{"compound": "GaSb (F-43m) with Mg replacing 1.56% of the Ga atoms (2.7×10²⁰ cm⁻³)", "system": "neutral dopant in a periodic supercell, lattice parameters fixed at undoped r2SCAN+rVV10 values, -43m site symmetry", "method": "DFT-r2SCAN", "remark": "not checked against measurements", "mean nearest-neighbor distance of Mg [Å]": 2.718, "displacement of Mg from the lattice site [Å]": 0.00, "mean nearest-neighbor distance of the replaced atom in the undoped host [Å]": 2.643}